Computed values

transition-state theory on ωB97M-V//r2SCAN+rVV10 run on dried amorphous SiO2 surface exposing strained Si sites (free OH density 1.4 nm⁻²), reaction PCl3 → PCl2* + Cl* (opening one of the surface's Si-O bonds), 1.45 nm² supercell, gas pressure 10 Pa (remark: r2SCAN+rVV10 missed its lab check on sticking probabilities; one patch of a glass that a learned potential made; the product can fall back, so it assumes a further step that takes 1 s; the slab has a lower form) finished: log10 of the net rate per site in s⁻¹, ignoring competing reactions (150 °C) = -1.3, log10 of the net rate per site in s⁻¹, ignoring competing reactions (250 °C) = -1.2, log10 of the net rate per site in s⁻¹, ignoring competing reactions (350 °C) = -1.3, log10 of the net rate per site in s⁻¹, ignoring competing reactions (450 °C) = -2.6
transition-state theory on r2SCAN+rVV10 run on bare W(110) slab, reaction Hf(NMe2)4 → Hf(NMe2)3* + NMe2* (Hf(NMe2)4 = tetrakis(dimethylamido)hafnium) at a full inhibitor layer of butylphosphonic acid (bound by BuPO3H2 → PC4H10O3* + ½ H2; 5.4 per nm²), 1.48 nm² supercell, gas pressure 10 Pa (remark: not checked against measurements; a structure isn't fully relaxed; a surface atom is drawn up, over an unknown barrier; from a constrained structure, not a true saddle; its electronic state is in doubt; the final products' energy is unknown; the inhibitors move aside, over an unknown barrier; with estimated vibrations) finished: log10 of the net rate per site in s⁻¹, ignoring competing reactions (150 °C) = -143.8, log10 of the net rate per site in s⁻¹, ignoring competing reactions (250 °C) = -117.7, log10 of the net rate per site in s⁻¹, ignoring competing reactions (350 °C) = -99.9
transition-state theory on optB88-vdW//r2SCAN+rVV10 run on a-HfO2 (6.7 OH/nm²), reaction C2F3O2* + H* → CF3COOH at a full inhibitor layer of CF3COOH (bound by CF3COOH + OH* → C2O2F3* + H2O; 4.2 per nm²), 1.19 nm² supercell (remark: r2SCAN+rVV10 missed its lab check on layers' densities and losses; an upper limit; one patch of a glass that a learned potential made; the loss may only thin the layer) finished: log10 of the net rate per site in s⁻¹, ignoring competing reactions (150 °C) = -5.0, log10 of the net rate per site in s⁻¹, ignoring competing reactions (250 °C) = -1.6, log10 of the net rate per site in s⁻¹, ignoring competing reactions (350 °C) = 0.7, log10 of the net rate per site in s⁻¹, ignoring competing reactions (450 °C) = 2.3
transition-state theory on r2SCAN+rVV10 run on bare Ru(0001) slab, reaction [CH3O3S]* + Hf(NMe2)4 → NMe2* + [CH3O3S]Hf(NMe2)3* (Hf(NMe2)4 = tetrakis(dimethylamido)hafnium) at a full inhibitor layer of methanesulfonic acid (bound by MeSO3H → CH3SO3* + ½ H2; 5.7 per nm²), 1.57 nm² supercell, gas pressure 10 Pa (remark: not checked against measurements; a surface atom is drawn up, over an unknown barrier; from a constrained structure, not a true saddle; includes a rearrangement of the surface; the final products' energy is unknown; with estimated vibrations) finished: log10 of the net rate per site in s⁻¹, ignoring competing reactions (150 °C) = -62.6, log10 of the net rate per site in s⁻¹, ignoring competing reactions (250 °C) = -52.0, log10 of the net rate per site in s⁻¹, ignoring competing reactions (350 °C) = -44.7
transition-state theory on rev-vdW-DF2//r2SCAN+rVV10 run on amorphous Si3N4 surface with 4.3 NH2 nm⁻² and 4.3 NH nm⁻², reaction [C5H7O2]* + Ru(tmm)(CO)3 → [C5H7O2]Ru(tmm)(CO)2* + CO (Ru(tmm)(CO)3 = tricarbonyl(trimethylenemethane)ruthenium) at a full inhibitor layer of acetylacetone (enol) (bound by Hacac + NH2* → C5H7O2* + NH3; 3.4 per nm²), less one molecule per cell,, 1.16 nm² supercell, gas pressure 10 Pa (remark: not checked against measurements; an unconfirmed saddle; its edge-sharing tetrahedra may be unusually reactive; one patch of a glass that a learned potential made; the slab has a lower form; with estimated vibrations) finished: log10 of the net rate per site in s⁻¹, ignoring competing reactions (150 °C) = -15.9, log10 of the net rate per site in s⁻¹, ignoring competing reactions (250 °C) = -12.9, log10 of the net rate per site in s⁻¹, ignoring competing reactions (350 °C) = -10.8
transition-state theory on ωB97M-V//r2SCAN+rVV10 run on a-Al2O3 (7.2 OH/nm²), reaction C6H6O3P* + H* → PhPO3H2 at a full inhibitor layer of phenylphosphonic acid (bound by PhPO3H2 + OH* → PC6H6O3* + H2O; 3.6 per nm²), 1.11 nm² supercell (remark: r2SCAN+rVV10 missed its lab check on layers' densities and losses; one patch of a glass that a learned potential made; other bonds change too; the loss may only thin the layer; the saddle may be that of another motion; the slab has a lower form; with estimated vibrations) finished: log10 of the net rate per site in s⁻¹, ignoring competing reactions (150 °C) = -32.3, log10 of the net rate per site in s⁻¹, ignoring competing reactions (250 °C) = -22.6, log10 of the net rate per site in s⁻¹, ignoring competing reactions (350 °C) = -16.1, log10 of the net rate per site in s⁻¹, ignoring competing reactions (450 °C) = -11.4
transition-state theory on rev-vdW-DF2//r2SCAN+rVV10 run on bare Cu(111), reaction HfCp(NMe2)3 → Hf(C5H5)(NMe2)2* + NMe2* (HfCp(NMe2)3 = (cyclopentadienyl)tris(dimethylamido)hafnium) at a full inhibitor layer of diethyl sulfide (bound by Et2S → C4H9S* + ½ H2; 2.7 per nm²), less one molecule per cell,, 1.48 nm² cell, gas at 10 Pa (remark: not checked against measurements; an unconfirmed saddle; the inhibitors move aside, over an unknown barrier; the product can fall back, so it assumes a further step that takes 1 s; with estimated vibrations) finished: log10 of the net rate per site in s⁻¹, ignoring competing reactions (150 °C) = -24.4, log10 of the net rate per site in s⁻¹, ignoring competing reactions (250 °C) = -23.1, log10 of the net rate per site in s⁻¹, ignoring competing reactions (350 °C) = -22.1
transition-state theory on optB88-vdW//r2SCAN+rVV10 run on clean (100) surface of TiN, reaction RuCp2 → C10H9Ru* + H* (by C-H scission, on the surface's metal atoms; RuCp2 = bis(cyclopentadienyl)ruthenium) at a full inhibitor layer of 3-hexyne (bound by hexyne → C6H9* + ½ H2; 2.8 per nm²), 1.78 nm² supercell, gas pressure 10 Pa (remark: not checked against measurements; a higher saddle may lie on the way; an unconfirmed saddle; assumes that the H is carried off; its electronic state is in doubt; with estimated vibrations) finished: log10 of the net rate per site in s⁻¹, ignoring competing reactions (150 °C) = -24.8, log10 of the net rate per site in s⁻¹, ignoring competing reactions (250 °C) = -20.0, log10 of the net rate per site in s⁻¹, ignoring competing reactions (350 °C) = -16.7